O_i near SiO₂/4H-SiC on the polar (0001) and (0001̄) faces (model 3), SiO₂/4H-SiC(0001) Si-face interface 1, 1.0 Å into the amorphous SiO₂, neighbours 2 Si at q = 0 and 2 Si at q = -2
functional: HISS
remark: one site in one model; a metastable level in HSE06; its rebonding leaves an atom further out short of a bond; the defect moves or rebonds away from this site; the same calculation in HSE06 missed its lab check
transition level above valence band of 4H-SiC (-1/-2): 3.55 eV